Calculated properties

formula	system	theory	remark	binding energy of the Ir 4f7/2 photoemission line (zero at the Fermi level, calibrated using one measured line) [eV]	Ir 4f7/2 binding energy shift relative to the substrate peak [eV]
bare Ir(111)	surface Ir atom (bonded to 9 Ir, and to O of the adsorbate; 0.1 Å above the adsorbate-free surface's top heavy atom; one of 3 alike) beside the adsorbed product of the step OMe* → O* + CH3* (earlier: OMe is adsorbed alone), coverage 0.98 per nm²	PBEsol ΔSCF on r2SCAN+rVV10 geometries	the product may have lower forms	60.59	-0.22